DFT results

At the DFT (r2SCAN) level, NpBeP (P63/mmc) shows an unscreened plasma energy of the conduction electrons of 2.39 eV, a ħω of the lowest plasmon of 16.54 eV, a solar absorptance at zero transmittance of 49 %, a visible light transmittance of a 10 nm film of 33 % and an average imaginary part of the interband relative permittivity (800–2500 nm) of 31.
At the DFT (r2SCAN) level, Pd5CuAu4 (P4/mmm) shows an unscreened plasma energy of the conduction electrons of 6.36 eV, a lowest principal unscreened plasma frequency of 5.69 eV, a negative of the ratio of the real to the imaginary part of the permittivity at 633 nm of 0.47, a solar absorptance at zero transmittance of 34 %, a visible light transmittance of a 10 nm film of 29 % and a hyperbolic window width of 0.00 eV.
According to DFT (r2SCAN), Y6SbS4 (Cmcm) has an unscreened plasma energy of the conduction electrons of 2.25 eV, a lowest principal unscreened plasma frequency of 2.01 eV, a ħω of the lowest plasmon of 16.89 eV, a negative of the ratio of the real to the imaginary part of the permittivity at 633 nm of 0.45, a solar absorptance at zero transmittance of 45 % and a visible light transmittance of a 10 nm film of 50 %.
According to DFT (r2SCAN), SrAgSn2 (Cmcm) has an unscreened plasma energy of the conduction electrons of 4.70 eV, a lowest principal unscreened plasma frequency of 2.05 eV, a ħω of the lowest plasmon of 11.80 eV, a solar absorptance at zero transmittance of 44 %, a visible light transmittance of a 10 nm film of 31 % and a hyperbolic window width of 0.00 eV.
According to DFT (r2SCAN), Nb2Co3Rh3 (Pmmm) has an unscreened plasma energy of the conduction electrons of 4.20 eV, a lowest principal unscreened plasma frequency of 3.55 eV, a ħω of the lowest plasmon of 9.83 eV, a solar absorptance at zero transmittance of 38 %, a visible light transmittance of a 10 nm film of 8 % and a hyperbolic window width of 0.00 eV.
At the DFT (r2SCAN) level, Ti4Pd4Zn (I4/mmm) shows an unscreened plasma energy of the conduction electrons of 2.67 eV, a lowest principal unscreened plasma frequency of 2.46 eV, a ħω of the lowest plasmon of 11.07 eV, a solar absorptance at zero transmittance of 42 %, a visible light transmittance of a 10 nm film of 20 % and a hyperbolic window width of 0.00 eV.
According to DFT (r2SCAN), Ba2PdPt3In4 (P-4m2) has an unscreened plasma energy of the conduction electrons of 4.17 eV, a lowest principal unscreened plasma frequency of 2.80 eV, a ħω of the lowest plasmon of 10.42 eV, a negative of the ratio of the real to the imaginary part of the permittivity at 633 nm of 0.68, a solar absorptance at zero transmittance of 37 % and a visible light transmittance of a 10 nm film of 37 %.
At the r2SCAN+rVV10 level, MoSb (P4/nmm) shows an unscreened plasma energy of the conduction electrons of 4.45 eV, a lowest principal unscreened plasma frequency of 1.42 eV, a ħω of the lowest plasmon of 18.88 eV, a solar absorptance at zero transmittance of 44 %, a visible light transmittance of a 10 nm film of 15 % and a hyperbolic window width of 0.43 eV.
According to DFT (r2SCAN), Y2MnGa6 (Fm-3m) has an unscreened plasma energy of the conduction electrons of 4.42 eV, a ħω of the lowest plasmon of 14.38 eV, a solar absorptance at zero transmittance of 43 %, a visible light transmittance of a 10 nm film of 19 % and an average imaginary part of the interband relative permittivity (800–2500 nm) of 28.
At the DFT (r2SCAN) level, Sr6Ag5Sn (Cmmm) shows an unscreened plasma energy of the conduction electrons of 3.20 eV, a lowest principal unscreened plasma frequency of 3.09 eV, a ħω of the lowest plasmon of 6.99 eV, a negative of the ratio of the real to the imaginary part of the permittivity at 633 nm of 0.55, a solar absorptance at zero transmittance of 41 % and a visible light transmittance of a 10 nm film of 46 %.
According to DFT (r2SCAN), LuPtGe (Pnma) has an unscreened plasma energy of the conduction electrons of 4.27 eV, a lowest principal unscreened plasma frequency of 3.74 eV, a ħω of the lowest plasmon of 16.51 eV, a solar absorptance at zero transmittance of 49 %, a visible light transmittance of a 10 nm film of 33 % and a hyperbolic window width of 0.00 eV.
According to DFT (r2SCAN), BaSrRu2Ge2 (P4mm) has an unscreened plasma energy of the conduction electrons of 1.43 eV, a ħω of the lowest plasmon of 11.75 eV, a solar absorptance at zero transmittance of 53 %, a visible light transmittance of a 10 nm film of 37 %, a hyperbolic window width of 0.00 eV and an average imaginary part of the interband relative permittivity (800–2500 nm) of 25.
At the DFT (r2SCAN) level, Ti2SbN (P6_3/mmc) shows an unscreened plasma energy of the conduction electrons of 4.68 eV, a lowest principal unscreened plasma frequency of 4.42 eV, a ħω of the lowest plasmon of 16.41 eV, a negative of the ratio of the real to the imaginary part of the permittivity at 633 nm of 0.21, a solar absorptance at zero transmittance of 40 % and a visible light transmittance of a 10 nm film of 27 %.
According to DFT (r2SCAN), ErNiB4 (Pbam) has an unscreened plasma energy of the conduction electrons of 3.29 eV, a lowest principal unscreened plasma frequency of 2.30 eV, a ħω of the lowest plasmon of 19.83 eV, a solar absorptance at zero transmittance of 52 %, a visible light transmittance of a 10 nm film of 38 % and a hyperbolic window width of 0.00 eV.
According to DFT (r2SCAN), Mg3Pt12Ga (P4/mmm) has an unscreened plasma energy of the conduction electrons of 5.00 eV, a lowest principal unscreened plasma frequency of 4.24 eV, a ħω of the lowest plasmon of 20.37 eV, a solar absorptance at zero transmittance of 33 %, a visible light transmittance of a 10 nm film of 14 % and a hyperbolic window width of 0.00 eV.
At the DFT (r2SCAN) level, FeIr3Al4 (I4/mmm) shows an unscreened plasma energy of the conduction electrons of 5.32 eV, a lowest principal unscreened plasma frequency of 5.22 eV, a ħω of the lowest plasmon of 23.78 eV, a solar absorptance at zero transmittance of 50 %, a visible light transmittance of a 10 nm film of 31 % and a hyperbolic window width of 0.00 eV.
According to r2SCAN+rVV10, PtVSe5 (Cmcm) has an unscreened plasma energy of the conduction electrons of 3.17 eV, a lowest principal unscreened plasma frequency of 0.62 eV, a ħω of the lowest plasmon of 21.00 eV, a solar absorptance at zero transmittance of 52 %, a visible light transmittance of a 10 nm film of 29 % and a hyperbolic window width of 0.47 eV.
According to DFT (r2SCAN), Y3Zn11 (Immm) has an unscreened plasma energy of the conduction electrons of 4.23 eV, a lowest principal unscreened plasma frequency of 3.63 eV, a ħω of the lowest plasmon of 13.23 eV, a negative of the ratio of the real to the imaginary part of the permittivity at 633 nm of 0.46, a solar absorptance at zero transmittance of 36 % and a visible light transmittance of a 10 nm film of 24 %.
At the DFT (r2SCAN) level, Y2NbIr4Ge3 (P-4m2) shows an unscreened plasma energy of the conduction electrons of 2.41 eV, a lowest principal unscreened plasma frequency of 1.59 eV, a ħω of the lowest plasmon of 17.83 eV, a solar absorptance at zero transmittance of 52 %, a visible light transmittance of a 10 nm film of 28 % and a hyperbolic window width of 0.00 eV.
At the DFT (r2SCAN) level, YPd6Al (P4/mmm) shows an unscreened plasma energy of the conduction electrons of 3.94 eV, a lowest principal unscreened plasma frequency of 3.82 eV, a solar absorptance at zero transmittance of 43 %, a visible light transmittance of a 10 nm film of 17 %, a hyperbolic window width of 0.00 eV and an average imaginary part of the interband relative permittivity (800–2500 nm) of 31.
At the DFT (r2SCAN) level, Au6ZnAl (P-6m2) shows an unscreened plasma energy of the conduction electrons of 7.57 eV, a lowest principal unscreened plasma frequency of 6.93 eV, a negative of the ratio of the real to the imaginary part of the permittivity at 633 nm of 2.4, a solar absorptance at zero transmittance of 22 %, a visible light transmittance of a 10 nm film of 50 % and a hyperbolic window width of 0.00 eV.
According to DFT (r2SCAN), Zr8Ga4CN3 (P-3m1) has an unscreened plasma energy of the conduction electrons of 3.27 eV, a lowest principal unscreened plasma frequency of 2.59 eV, a ħω of the lowest plasmon of 15.33 eV, a solar absorptance at zero transmittance of 45 %, a visible light transmittance of a 10 nm film of 20 % and a hyperbolic window width of 0.00 eV.
According to DFT (r2SCAN), SrCuSi2 (Pnma) has an unscreened plasma energy of the conduction electrons of 3.13 eV, a lowest principal unscreened plasma frequency of 2.10 eV, a ħω of the lowest plasmon of 14.36 eV, a solar absorptance at zero transmittance of 53 %, a visible light transmittance of a 10 nm film of 31 % and a hyperbolic window width of 0.00 eV.
According to DFT (r2SCAN), CuP2 (Pna2_1) has an unscreened plasma energy of the conduction electrons of 2.66 eV, a lowest principal unscreened plasma frequency of 2.43 eV, a ħω of the lowest plasmon of 18.29 eV, a solar absorptance at zero transmittance of 56 %, a visible light transmittance of a 10 nm film of 53 % and a hyperbolic window width of 0.00 eV.
According to DFT (r2SCAN), Hf3AuCN (P-3m1) has an unscreened plasma energy of the conduction electrons of 3.22 eV, a lowest principal unscreened plasma frequency of 2.18 eV, a ħω of the lowest plasmon of 15.42 eV, a negative of the ratio of the real to the imaginary part of the permittivity at 633 nm of 0.30, a solar absorptance at zero transmittance of 42 % and a visible light transmittance of a 10 nm film of 31 %.
According to DFT (r2SCAN), La4Pt (I4/m) has an unscreened plasma energy of the conduction electrons of 2.74 eV, a lowest principal unscreened plasma frequency of 2.66 eV, a ħω of the lowest plasmon of 10.69 eV, a negative of the ratio of the real to the imaginary part of the permittivity at 633 nm of 0.43, a solar absorptance at zero transmittance of 36 % and a visible light transmittance of a 10 nm film of 23 %.
At the DFT (r2SCAN) level, La2Ni3PtSb4 (P-4m2) shows an unscreened plasma energy of the conduction electrons of 3.70 eV, a lowest principal unscreened plasma frequency of 3.12 eV, a ħω of the lowest plasmon of 14.79 eV, a solar absorptance at zero transmittance of 46 %, a visible light transmittance of a 10 nm film of 30 % and a hyperbolic window width of 0.00 eV.
According to DFT (r2SCAN), La3Sn5 (Cmcm) has an unscreened plasma energy of the conduction electrons of 2.45 eV, a lowest principal unscreened plasma frequency of 2.21 eV, a ħω of the lowest plasmon of 12.97 eV, a solar absorptance at zero transmittance of 44 %, a visible light transmittance of a 10 nm film of 20 % and a hyperbolic window width of 0.00 eV.
According to DFT (r2SCAN), LaIr2Ge (I4_1/amd) has an unscreened plasma energy of the conduction electrons of 1.98 eV, a lowest principal unscreened plasma frequency of 1.72 eV, a ħω of the lowest plasmon of 14.77 eV, a solar absorptance at zero transmittance of 47 %, a visible light transmittance of a 10 nm film of 21 % and a hyperbolic window width of 0.00 eV.
According to DFT (r2SCAN), Ti5P3O (P6_3/mcm) has an unscreened plasma energy of the conduction electrons of 2.75 eV, a lowest principal unscreened plasma frequency of 2.31 eV, a ħω of the lowest plasmon of 19.25 eV, a negative of the ratio of the real to the imaginary part of the permittivity at 633 nm of 0.41, a solar absorptance at zero transmittance of 40 % and a visible light transmittance of a 10 nm film of 28 %.
According to DFT (r2SCAN), TaRh6Ga5 (Cmmm) has an unscreened plasma energy of the conduction electrons of 4.11 eV, a lowest principal unscreened plasma frequency of 2.25 eV, a ħω of the lowest plasmon of 18.85 eV, a solar absorptance at zero transmittance of 47 %, a visible light transmittance of a 10 nm film of 23 % and a hyperbolic window width of 0.22 eV.
According to DFT (r2SCAN), Sr2Ga2Al (C2/m) has an unscreened plasma energy of the conduction electrons of 2.67 eV, a lowest principal unscreened plasma frequency of 1.70 eV, a ħω of the lowest plasmon of 11.26 eV, a negative of the ratio of the real to the imaginary part of the permittivity at 633 nm of 0.13, a solar absorptance at zero transmittance of 49 % and a visible light transmittance of a 10 nm film of 36 %.